DFT results

Calculations on a mercury-on-titanium substitution in rutile titanium(IV) oxide (M_tot = 0 μ_B at q = 0, M_tot = 1 μ_B at q = -1, metastable state at q = 0) with HSE06 + one-dimensional multiphonon theory (remark: one charge is never the lowest (negative U); depends on the cell's size; such values missed their lab check badly, and real capture can be far faster) yield a direct multiphonon electron capture cross-section at 300 K, charge state 0 of 3.8e-20 cm², a direct multiphonon electron capture cross-section at 150 K, charge state 0 of 1.3e-20 cm², a direct multiphonon electron capture cross-section at 450 K, charge state 0 of 1.6e-19 cm², a direct multiphonon electron capture coefficient at 300 K for the defect in charge state 0 of 4.7e-13 cm³/s and an apparent activation energy for thermally activated electron capture, from σ_n(T) near 300 K, capture at charge 0 of 0.07 eV.
Calculations on a bismuth-on-hafnium substitution in hafnium(IV) silicate (HfSiO4) [I4_1/amd] (spin state with total moment 0 μB for defect charge +1 and 1 μB for defect charge 0) with DD-r²SCAN + one-dimensional multiphonon theory with HSE06 coupling (remark: other routes probably dominate; depends on where the coupling is taken; such values missed their lab check badly, and real capture can be far faster) yield a σ_p(T = 300 K) for direct multiphonon capture of a hole at a defect of charge 0 of 1.2e-22 cm².
With r²SCAN + one-dimensional multiphonon theory with HSE06 coupling, we obtain for a vacant oxygen site complexed with a nitrogen-on-oxygen substitution in monoclinic hafnium dioxide (on O bonded to 4 Hf at 2.20 Å on average and O bonded to 3 Hf at 2.08 Å on average, magnetization 0 μB per cell at charge +1 and 1 μB per cell at charge 0) (remark: the host also self-traps holes; other routes probably dominate; such values missed their lab check badly, and real capture can be far faster) a σ_p(T = 300 K) for direct multiphonon capture of a hole at a defect of charge 0 of 1.3e-24 cm².
With DD-r²SCAN + one-dimensional multiphonon theory with HSE06 coupling, we obtain for a manganese-on-gallium substitution complexed with a fluorine-on-nitrogen substitution in gallium mononitride (GaN) (spin state with total moment 4 μB for defect charge +2 and 5 μB for defect charge +1) (remark: from an extrapolated curve; such values missed their lab check badly, and real capture can be far faster) a σ_p(T = 300 K) for direct multiphonon capture of a hole at a defect of charge +1 of 1.2e-18 cm².
With r²SCAN + one-dimensional multiphonon theory with HSE06 coupling, we obtain for S on O's site next to interstitial H in α-quartz SiO2 [P3221] (net spin 0 μB at charge +1 and 1 μB at charge 0, in a metastable form at charge 0) (remark: one charge is never the lowest (negative U); one vibration describes it poorly; from an extrapolated curve; such values missed their lab check badly, and real capture can be far faster) a direct multiphonon electron capture cross-section at 300 K, charge state +1 of 2.6e-14 cm².
Calculations on a substitutional tellurium impurity complexed with a substitutional tellurium impurity in elemental silicon (Si) (spin state with total moment 0 μB for defect charge +2 and 1 μB for defect charge +1) with HSE06 + one-dimensional multiphonon theory (remark: it has rearranged away from the named sites; from an extrapolated curve; other routes probably dominate; such values missed their lab check badly, and real capture can be far faster) yield a direct multiphonon electron capture cross-section at 300 K, charge state +2 of 3.8e-20 cm², a direct multiphonon electron capture cross-section at 150 K, charge state +2 of 2.2e-22 cm², a direct multiphonon electron capture cross-section at 450 K, charge state +2 of 1e-18 cm², a direct multiphonon electron capture coefficient at 300 K for the defect in charge state +2 of 7.8e-13 cm³/s and an apparent activation energy for thermally activated electron capture, from σ_n(T) near 300 K, capture at charge +2 of 0.21 eV.
With r²SCAN + one-dimensional multiphonon theory with HSE06 coupling, we obtain for a molybdenum-on-aluminum substitution in sapphire (aluminium oxide) (spin state with total moment 1 μB for defect charge +2 and 2 μB for defect charge +1) (remark: from an extrapolated curve; depends on where the coupling is taken; such values missed their lab check badly, and real capture can be far faster) a σ_p(T = 300 K) for direct multiphonon capture of a hole at a defect of charge +1 of 6.6e-20 cm².
Calculations on W on Al's site in wurtzite AlN [P63mc] (net spin 3 μB at charge 0 and 4 μB at charge -1) with HISS + one-dimensional multiphonon theory with HSE06 coupling (remark: the spin is unsure; depends on where the coupling is taken; such values missed their lab check badly, and real capture can be far faster) yield a direct multiphonon electron capture cross-section at 300 K, charge state 0 of 4.6e-17 cm².
Calculations on a phosphorus-on-silicon substitution complexed with a germanium-on-silicon substitution in β-trisilicon tetranitride (M_tot = 1 μ_B at q = 0, M_tot = 0 μ_B at q = -1, metastable state at q = -1) with r²SCAN + one-dimensional multiphonon theory with HSE06 coupling (remark: one charge is never the lowest (negative U); near or past the s-wave limit, so it only shows fast capture; such values missed their lab check badly, and real capture can be far faster) yield a direct multiphonon electron capture cross-section at 300 K, charge state 0 of 1.7e-13 cm².
With r²SCAN + one-dimensional multiphonon theory with HSE06 coupling, we obtain for a native oxygen interstitial complexed with a tungsten-on-indium substitution in indium gallium zinc oxide (InGaZnO4) [P2/m] (cation-ordered structure, In site coordinated by 6 O, average distance 2.19 Å, total magnetic moment 0 μB for q = +3 and 1 μB for q = +2, metastable configuration for q = +2) (remark: one charge is never the lowest (negative U); such values missed their lab check badly, and real capture can be far faster) a direct multiphonon electron capture cross-section at 300 K, charge state +3 of 1.6e-14 cm².
Calculations on a carbon-on-sulfur substitution in 2H-molybdenum(IV) sulfide [P6_3/mmc] (spin state with total moment 0 μB for defect charge 0 and 1 μB for defect charge -1) with HISS + one-dimensional multiphonon theory with HSE06 coupling (remark: other routes probably dominate; such values missed their lab check badly, and real capture can be far faster) yield a σ_p(T = 300 K) for direct multiphonon capture of a hole at a defect of charge -1 of 7.1e-17 cm².
With HSE06 + one-dimensional multiphonon theory, we obtain for a strontium-on-lanthanum substitution in hexagonal lanthanum(III) oxide (spin state with total moment 2 μB for defect charge +1 and 1 μB for defect charge 0) (remark: the same atoms are lower as another defect; the host also self-traps holes; from an extrapolated curve; such values missed their lab check badly, and real capture can be far faster) a σ_p(T = 300 K) for direct multiphonon capture of a hole at a defect of charge 0 of 1.6e-16 cm², a σ_p(T = 150 K) for direct multiphonon capture of a hole at a defect of charge 0 of 4e-17 cm², a σ_p(T = 450 K) for direct multiphonon capture of a hole at a defect of charge 0 of 2.8e-16 cm², a hole capture coefficient C_p at 300 K by direct multiphonon capture, initial charge state 0 of 1.2e-09 cm³/s and a local Arrhenius activation energy of the cross-section for capturing a hole at charge 0, near 300 K of 0.04 eV.
Calculations on an interstitial hydrogen atom complexed with a silicon-on-zinc substitution in zinc monoxide (ZnO) (spin state with total moment 1 μB for defect charge +2 and 0 μB for defect charge +1) with r²SCAN + one-dimensional multiphonon theory with HSE06 coupling (remark: one charge is never the lowest (negative U); the pair isn't bound at some charges; near or past the s-wave limit, so it only shows fast capture; such values missed their lab check badly, and real capture can be far faster) yield a direct multiphonon electron capture cross-section at 300 K, charge state +2 of 1e-11 cm².
With HISS + one-dimensional multiphonon theory with HSE06 coupling, we obtain for Si on C's site next to interstitial O in 4H-SiC [P63mc] (on the hexagonal site of C, net spin 1 μB at charge -1 and 0 μB at charge -2) (remark: one charge is never the lowest (negative U); such values missed their lab check badly, and real capture can be far faster) a direct multiphonon electron capture cross-section at 300 K, charge state -1 of 1.8e-16 cm².
With HSE06 + one-dimensional multiphonon theory, we obtain for O on As's site next to a vacancy of As in zinc-blende GaAs [F-43m] (net spin 1 μB at charge -1 and 0 μB at charge -2, in a metastable form at charge -1) (remark: one charge is never the lowest (negative U); the same atoms are lower as another defect; one vibration describes it poorly; such values missed their lab check badly, and real capture can be far faster) a direct multiphonon electron capture cross-section at 300 K, charge state -1 of 1.2e-16 cm², a direct multiphonon electron capture cross-section at 150 K, charge state -1 of 2.6e-17 cm², a direct multiphonon electron capture cross-section at 450 K, charge state -1 of 1.8e-16 cm², a direct multiphonon electron capture coefficient at 300 K for the defect in charge state -1 of 5.6e-09 cm³/s and an apparent activation energy for thermally activated electron capture, from σ_n(T) near 300 K, capture at charge -1 of 0.03 eV.
With HSE06 + one-dimensional multiphonon theory, we obtain for a phosphorus-on-germanium substitution in quartz-type germanium oxide (spin state with total moment 1 μB for defect charge 0 and 0 μB for defect charge -1) (remark: one charge is never the lowest (negative U); near or past the s-wave limit, so it only shows fast capture; such values missed their lab check badly, and real capture can be far faster) a direct multiphonon electron capture cross-section at 300 K, charge state 0 of 1.4e-13 cm², a direct multiphonon electron capture cross-section at 150 K, charge state 0 of 2.1e-13 cm², a direct multiphonon electron capture cross-section at 450 K, charge state 0 of 9.9e-14 cm², a direct multiphonon electron capture coefficient at 300 K for the defect in charge state 0 of 2.5e-06 cm³/s and an apparent activation energy for thermally activated electron capture, from σ_n(T) near 300 K, capture at charge 0 of -0.02 eV.
With HISS + one-dimensional multiphonon theory with HSE06 coupling, we obtain for a lanthanum-on-calcium substitution in fluorite calcium difluoride (spin state with total moment 0 μB for defect charge -1 and 1 μB for defect charge -2) (remark: a lower electronic state was found; such values missed their lab check badly, and real capture can be far faster) a direct multiphonon electron capture cross-section at 300 K, charge state -1 of 1.3e-23 cm².
With DD-r²SCAN + one-dimensional multiphonon theory with HSE06 coupling, we obtain for a vacant indium site complexed with a tin-on-indium substitution in cubic indium sesquioxide (6-fold O-coordinated In site (mean distance 2.18 Å) and 6-fold O-coordinated In site (mean distance 2.19 Å), total magnetic moment 1 μB for q = -1 and 0 μB for q = -2, metastable configuration for q = -2) (remark: one charge is never the lowest (negative U); such values missed their lab check badly, and real capture can be far faster) a direct multiphonon electron capture cross-section at 300 K, charge state -1 of 6.3e-17 cm².
Calculations on a zinc-on-tin substitution in tetragonal rutile tin(IV) oxide (spin state with total moment 3 μB for defect charge +1 and 2 μB for defect charge 0) with DD-r²SCAN + one-dimensional multiphonon theory with HSE06 coupling (remark: the same atoms are lower as another defect; the carrier changes its orbital on the way; from an extrapolated curve; such values missed their lab check badly, and real capture can be far faster) yield a σ_p(T = 300 K) for direct multiphonon capture of a hole at a defect of charge 0 of 7.8e-16 cm².
Calculations on a nickel-on-titanium substitution in tetragonal strontium titanium oxide (spin state with total moment 1 μB for defect charge -1 and 2 μB for defect charge -2) with DD-r²SCAN + one-dimensional multiphonon theory with HSE06 coupling (remark: one charge is never the lowest (negative U); the carrier changes its orbital on the way; depends on the cell's size; may include a distortion of the host itself; depends on where the coupling is taken; such values missed their lab check badly, and real capture can be far faster) yield a direct multiphonon electron capture cross-section at 300 K, charge state -1 of 9.6e-20 cm².
With HSE06 + one-dimensional multiphonon theory, we obtain for a substitutional oxygen impurity complexed with a substitutional beryllium impurity in diamond (carbon) (spin state with total moment 1 μB for defect charge +1 and 0 μB for defect charge 0) (remark: from an extrapolated curve; such values missed their lab check badly, and real capture can be far faster) a σ_p(T = 300 K) for direct multiphonon capture of a hole at a defect of charge 0 of 2.7e-14 cm², a σ_p(T = 150 K) for direct multiphonon capture of a hole at a defect of charge 0 of 3.8e-14 cm², a σ_p(T = 450 K) for direct multiphonon capture of a hole at a defect of charge 0 of 2.2e-14 cm², a hole capture coefficient C_p at 300 K by direct multiphonon capture, initial charge state 0 of 4e-07 cm³/s and a local Arrhenius activation energy of the cross-section for capturing a hole at charge 0, near 300 K of -0.01 eV.
With DD-r²SCAN + one-dimensional multiphonon theory with HSE06 coupling, we obtain for a platinum-on-gallium substitution in gallium monophosphide (GaP) (spin state with total moment 1 μB for defect charge 0 and 0 μB for defect charge -1) (remark: the spin is unsure; a lower electronic state was found; from an extrapolated curve; other routes probably dominate; such values missed their lab check badly, and real capture can be far faster) a σ_p(T = 300 K) for direct multiphonon capture of a hole at a defect of charge -1 of 9.9e-22 cm².
With HISS + one-dimensional multiphonon theory with HSE06 coupling, we obtain for interstitial N in HfZrO4 [Pc] (net spin 1 μB at charge +4 and 0 μB at charge +3, in a metastable form at charge +4) (remark: one charge is never the lowest (negative U); the host also self-traps holes; the repulsion is overstated; such values missed their lab check badly, and real capture can be far faster) a σ_p(T = 300 K) for direct multiphonon capture of a hole at a defect of charge +3 of 3.2e-20 cm².
With r²SCAN + one-dimensional multiphonon theory with HSE06 coupling, we obtain for Sn on Zn's site in ZnTe [F-43m] (net spin 0 μB at charge +2 and 1 μB at charge +1) (remark: other routes probably dominate; depends on where the coupling is taken; such values missed their lab check badly, and real capture can be far faster) a σ_p(T = 300 K) for direct multiphonon capture of a hole at a defect of charge +1 of 3e-19 cm².